Experiment gives GaN (P63mc) an ionisation energy of 7.5 eV (p-type; sum of electron affinity and band gap). When the (110) surface of zinc-blende GaN in F-43m (8.0 Å film) is calculated with vdW-DF, the ionization potential is 5.79 eV.
We ran HSE06@PBE on a freestanding sheet of B2CSe in R3m (2 layers) and found that its calculated smallest direct gap is 3.568 eV.
Experimentally, BP (F-43m) has a band gap of 2.0 eV (adamantine, 300 K). We ran GW (G₀W₀@PBE) on zincblende boron phosphide and found that its calculated band gap is 1.94 eV.
In experiments on CuO (C2/c), the formation enthalpy is -157 kJ/mol, or -0.814 eV/atom (298 K). We ran PW91 on cupric oxide in P42/mmc and found that its formation energy is -0.59 eV per atom.
When La4Pb3 in I-43d is calculated with DFT-r2SCAN, the density of states within about 0.4 eV of the Fermi level is 0.492 states/eV per atom.
We ran optB88-vdW on the (010) surface plane of orthorhombic platinum silicide (3.6 Å film) (remark: doubtful) and found that its density of states at the Fermi level is 0.613 states/eV per atom.
When the (11-20) surface of wurtzite AlN in P63mc (9.3 Å film) is calculated with DFT-r2SCAN (remark: doubtful: it includes the strain energy of another functional's geometry), the surface energy is 2.51 J/m².
When a freestanding sheet of lead tetrafluoride in I4/mmm (3 layers) is calculated with r2SCAN+D3(BJ), the cleavage energy is 0.39 J/m².
When a gallium-on-nickel substitution in ilmenite-type nickel(II) titanate (1 in 8) is calculated with DFT-PBE, the substitution energy is -1.79 eV.
Experimentally, ZnS (phase not stated) has an ionisation energy of 7.5 eV (photothreshold). We ran DFT (LDA) on the (11-20) surface plane of 15R-zinc sulphide (5.7 Å film) and found that its ionization potential is 6.19 eV.
We ran DFT-r2SCAN on a neutral H interstitial in TiCoNiSi6 in P3m1 (36-atom cell) and found that its density of states within about 0.4 eV of the Fermi level is 0.263 states/eV per atom.
When a sheet of Bi3SbS2Te4 in Cm (1 layer) is calculated with PBE0@PBE (remark: doubtful), the ionization potential is 5.86 eV.
When CuGaTe2 in R-3m is calculated with DFT-PBE, the density of states within about 0.4 eV of the Fermi level is 0.551 states/eV per atom.
When the (110) surface plane of thortveitite-type indium disilicate (15.4 Å film) is calculated with HSE06@PBE, the calculated band gap is 4.42 eV.
When a neutral O vacancy (next to 1 Hf and 2 Zr) in Hf2ZrTiO8 in Pm (24-atom cell, from the pure elements) is calculated with DFT-PBE (remark: doubtful: it includes the strain energy of another functional's geometry), the formation energy is 5.64 eV.
When the (11-20) surface plane of FeCo2Ni4 in R-3m (4.9 Å film) is calculated with DFT-PBEsol, the work function is 4.50 eV.
When the (100) surface of AlBP2 in C2/m (17.7 Å film) is calculated with DFT-PBEsol, the work function is 5.26 eV.
When a neutral missing zirconium atom (8-fold site) in ordered Hf0.25Zr0.75O2 in I-42m (24-atom cell, from the pure elements) is calculated with DFT-r2SCAN, the formation energy is 18.56 eV.
We ran DFT-PBEsol on the (100) surface of HfO2 in P42/nmc (7.1 Å film) and found that its ionization potential is 5.82 eV.
When the (100) surface plane of HfTiN in Cmmm (7.0 Å film) is calculated with SevenNet-0 (machine-learned potential), the surface energy is 1.72 J/m².
We ran DFT-r2SCAN on the (11-20) surface plane of HfMoN2 in P-6m2 (7.3 Å film) and found that its work function is 4.14 eV.
We ran DFT-r2SCAN on the (10-10) surface plane of HfFeGe in P-62m (11.2 Å film) and found that its density of states within about 0.2 eV of the Fermi level is 0.572 states/eV per atom and its largest spin moment on one atom is 2.654 μB.
When TiTaSi4 in C2/m is calculated with PET-OMAD-S (machine-learned potential), the volume is 14.2 Å³ per atom.
We ran PET-OMat-S (machine-learned potential) on the (101) surface plane of Cu2GeSe4 in I-42m (14.3 Å film) and found that its surface energy is 0.26 J/m².